DFT results

optB88-vdW//r2SCAN+rVV10 predicts that tetrakis(dimethylamido)hafnium adsorbed on a full inhibitor layer of p-toluidine (bound by toluidine → C7H8N* + ½ H2; 1.9 per nm²), less one molecule per cell, on bare Ru(0001) (1.57 nm² cell) (remark: not checked against measurements) has a molecular E_ads, negative for exothermic adsorption of -1.92 eV. rev-vdW-DF2//r2SCAN+rVV10 gives tricarbonyl(trimethylenemethane)ruthenium adsorbed on a full inhibitor layer of phenylphosphonic acid (bound by PhPO3H2 → PC6H6O3* + ½ H2; 4.5 per nm²), less one molecule per cell, on clean (100)-oriented TiN surface (1.78 nm² supercell) (remark: not checked against measurements) a molecular E_ads, negative for exothermic adsorption of -0.48 eV. optB88-vdW//r2SCAN+rVV10 gives dicarbonyl(cyclopentadienyl)cobalt adsorbed on a full inhibitor layer of butanethiol (bound by BuSH → C4H9S* + ½ H2; 6.1 per nm²), less one molecule per cell, on clean Cu(111) (1.48 nm² supercell) (remark: not checked against measurements) a molecular E_ads, negative for exothermic adsorption of -0.65 eV. r2SCAN+rVV10 gives (dimethylamino)dimethyl(octyl)silane adsorbed on amorphous HfO₂ surface with an OH density of 6.7 nm⁻² (2.39 nm² supercell) (remark: not checked against measurements; includes a rearrangement of the surface; one patch of a glass that a learned potential made) a molecular E_ads, negative for exothermic adsorption of -1.77 eV. optB88-vdW//r2SCAN+rVV10 predicts that trimethylindium adsorbed on a full inhibitor layer of (dimethylamino)trimethylsilane (bound by SiMe3(NMe2) + H* → SiC3H9* + C2H7N; 2.7 per nm²), less one molecule per cell, on amorphous Al₂O₃ surface with an OH density of 7.2 nm⁻² (1.11 nm² supercell) (remark: not checked against measurements; one patch of a glass that a learned potential made; the slab has a lower form) has a molecular E_ads, negative for exothermic adsorption of -1.36 eV. r2SCAN+rVV10 predicts that bis(N,N'-diisopropylacetamidinato)cobalt adsorbed on methylated amorphous SiO2 (a model of SiOCH), with 2.8 Si-CH3 and 1.4 OH per nm² (1.45 nm² cell) (remark: not checked against measurements; one patch of a glass that a learned potential made; the slab may have a lower form) has a molecular E_ads, negative for exothermic adsorption of -1.10 eV. rev-vdW-DF2//r2SCAN+rVV10 gives H2O adsorbed on a full inhibitor layer of isopropanol (bound by iPrOH → C3H7O* + ½ H2; 4.0 per nm²) on clean W(110) (1.48 nm² supercell) (remark: r2SCAN+rVV10 missed its lab check on layers' densities and losses; includes a rearrangement of the surface) a molecular E_ads, negative for exothermic adsorption of -0.43 eV. optB88-vdW//r2SCAN+rVV10 gives HfCl4 adsorbed on a full inhibitor layer of 3-hexyne (bound by hexyne + H* → C6H11*; 2.8 per nm²), less one molecule per cell, on wz-CoO(0001) with 5.7 bridging OH nm⁻², as a model of the native oxide on cobalt (1.40 nm² supercell) (remark: not checked against measurements; includes a rearrangement of the surface; this method nearly closes the oxide's gap) a molecular E_ads, negative for exothermic adsorption of -2.93 eV. rev-vdW-DF2//r2SCAN+rVV10 gives H2 adsorbed on a full inhibitor layer of butanethiol (bound by BuSH + OH* → C4H9S* + H2O; 3.8 per nm²) on model ruthenium native oxide, disordered RuO₂ on Ru(0001), OH density 3.8 per nm² (1.57 nm² supercell) (remark: r2SCAN+rVV10 missed its lab check on layers' densities and losses; a structure isn't fully relaxed; its electronic state is in doubt; one patch of a glass that a learned potential made) a molecular E_ads, negative for exothermic adsorption of -0.27 eV. HSE06-D3(BJ)//r2SCAN+rVV10 gives H2 adsorbed on amorphous MoO3 with 4.1 OH per nm² (a model of molybdenum's native oxide), carrying the product of O-H* + MoF6 → O-MoF5* + HF (1.46 nm² cell) (remark: not checked against measurements; one patch of a glass that a learned potential made; the precursor's own reaction is doubtful) a molecular E_ads, negative for exothermic adsorption of -0.08 eV.